Computed values

## Y4Hf3Ti3O18 (Cm)
r²SCAN results
theoretical direct band gap: 3.013 eV

## rhombohedral TaTiNbW4Cr (R-3m, #166), R-3m ordering, 100% unlike pairs
HSE12s results
theoretical bandgap: 0.00 eV

## monoclinic dimercury sulfate (P2/c, #13), +1.2% (001) biaxial strain
MACE-MPA-0+D3(BJ) (machine-learned potential) results
strain energy: 0.810 meV per atom
mean in-plane stress (negative in compression): 0.639 GPa

## orthorhombic intermetallic LaFe (Cmcm, #63), using the LaPd cell parameters
PBEsol+DMFT results
largest persistent d-electron local moment in the paramagnet: 1.934 μB
maximum short-time (τ = 0) d-shell moment: 2.442 μB
m*/m_band: 3.772

## monoclinic SrCaSnPbTe4 (P2/m, #10), [010] axis strained uniaxially by +2%
GGA-PBEsol results
atomic volume: 33.6 A^3/atom

## NaCuMnSe2 (Cm), +0.8% biaxial strain in the (001) plane
GGA-PBEsol results
atomic volume: 20.1 A^3/atom

## orthorhombic Cd3HgTe4 (cadmium mercury telluride) (Amm2, #38)
r²SCAN results
atomic volume: 35.3 A^3/atom

## rhombohedral CdLa2MnO6 (cadmium lanthanum manganese oxide) (R-3, #148)
rVV10 results
atomic volume: 13.3 A^3/atom

## SnPb2Si13 (P-42m), -1.2% biaxial strain in the (001) plane
r²SCAN results
strain energy: 3.029 meV per atom
mean in-plane stress (negative in compression): -1.790 GPa

## hexagonal Sc3SnO2 (scandium tin oxide) (P6_3/mmc, #194), +0.75% shear, axes [0001] and [1-100]
HSE results
theoretical bandgap: 0.00 eV

## ScSiS3 (R-3)
rev-vdW-DF2 results
E_f: -1.36 eV atom⁻¹

## monoclinic Lu2OS2 (P2_1/c, #14)
SevenNet-0 (machine-learned potential) results
E_f: -2.65 eV atom⁻¹